Calculated properties

GGA-PBE run on SnSi₃(112̄0) (R3m, No. 160), 8.1 Å film, hydrogen-capped finished: surface formation energy with respect to the bulk and H₂ molecules = 0.098 J/m^2
GGA-PBE run on elemental silicon(001) (C2/m, No. 12), 11.1 Å film, hydrogen-capped finished: surface formation energy with respect to the bulk and H₂ molecules = -0.031 J/m^2
GGA-PBEsol run on SnGe(110) (F4̄3m, No. 216), 10.8 Å film, hydrogen-capped finished: surface formation energy with respect to the bulk and H₂ molecules = 0.407 J/m^2
GGA-PBEsol run on Ge₄Si(100) (C2/m, No. 12), 17.2 Å film, hydrogen-capped finished: surface formation energy with respect to the bulk and H₂ molecules = 0.439 J/m^2
GGA-PBE run on SiGe(001) (Pnma, No. 62), 6.8 Å film, hydrogen-capped finished: surface formation energy with respect to the bulk and H₂ molecules = 0.208 J/m^2
PET-OMat-S (machine-learned potential) run on SnGe4Si (Imm2), (010) surface, 4.1 Å film, hydrogen-capped finished: surface formation energy with respect to the bulk and H₂ molecules = 0.225 J/m^2
optB86b-vdW run on SnSi₂Ge₃(100) (I4̄m2, No. 119), 6.1 Å film, hydrogen-capped (remark: doubtful: it includes the strain energy of another functional's geometry) finished: surface formation energy with respect to the bulk and H₂ molecules = 0.444 J/m^2
WC run on hexagonal diamond (carbon), (101̄1) facet, 4.8 Å film, hydrogen-capped (remark: doubtful: it includes the strain energy of another functional's geometry) finished: surface formation energy with respect to the bulk and H₂ molecules = -0.934 J/m^2
GGA-PBEsol run on SiSn (P3m1), (11-20) surface, 6.4 Å film, hydrogen-capped (remark: doubtful: the reference from which the result counts may be unsound) finished: surface formation energy with respect to the bulk and H₂ molecules = 0.300 J/m^2
PET-OMat-S (machine-learned potential) run on wurtzite SnC (P63mc), (11-20) surface, 3.5 Å film, hydrogen-capped finished: surface formation energy with respect to the bulk and H₂ molecules = -0.304 J/m^2
LDA run on SnSi₂(100) (I4̄m2, No. 119), 4.1 Å film, hydrogen-capped (remark: doubtful: it includes the strain energy of another functional's geometry) finished: surface formation energy with respect to the bulk and H₂ molecules = 0.179 J/m^2
GGA-PBE run on BC8 germanium(110), 4.9 Å film, hydrogen-capped (remark: doubtful: it includes the strain energy of another functional's geometry) finished: surface formation energy with respect to the bulk and H₂ molecules = 0.180 J/m^2
GGA-PBEsol run on Ge₅Si(100) (Imm2, No. 44), 6.0 Å film, hydrogen-capped finished: surface formation energy with respect to the bulk and H₂ molecules = 0.333 J/m^2
BLYP run on 4H-carborundum(101̄0), 5.3 Å film, hydrogen-capped (remark: doubtful: it includes the strain energy of another functional's geometry) finished: surface formation energy with respect to the bulk and H₂ molecules = -0.222 J/m^2
PET-OMAD-S (machine-learned potential) run on SnGeSi₄(010) (Imm2, No. 44), 6.0 Å film, hydrogen-capped finished: surface formation energy with respect to the bulk and H₂ molecules = 0.195 J/m^2
GGA-PBE run on Si₃Ge₂Sn(100) (Imm2, No. 44), 4.1 Å film, hydrogen-capped finished: surface formation energy with respect to the bulk and H₂ molecules = 0.225 J/m^2